Simulation summary

When K2TiF6 (P-3m1) is measured, the refractive index is 1.475 (at 589 nm). K2TiF6 (potassium titanium fluoride) in P-3m1 was studied in r2SCAN, of the electrons alone, at long wavelengths, where its n_max − n_min equals 0.018 and its refractive index n equals 1.510.
Tl2CdSnTe4 (thallium cadmium tin telluride) in I-42m was studied in r2SCAN, of the electrons alone, where its n_max − n_min equals 0.161 and its refractive index n equals 3.426.